Simulation summary

Formula & Space group & Method & Remark & Result \\
\hline
Sr4As2O & P21/m & r²SCAN+rVV10 & - & field gradient Vzz (O) 0.88 ×10²¹ V/m²; field gradient's asymmetry (O) 0.80; quadrupole coupling size (O) 0.544 MHz; highest NQR line (O) 0.149 MHz \\
Ca2In8Ga & P4/mmm & r²SCAN & metallic, and in good metals electrons carry most of the heat & bulk over shear modulus 4.21; longitudinal sound speed 3.00 km/s; transverse sound speed 1.28 km/s; mean sound speed 1.44 km/s; Debye temperature 145 K; minimum lattice thermal conductivity 0.35 W/(m K) \\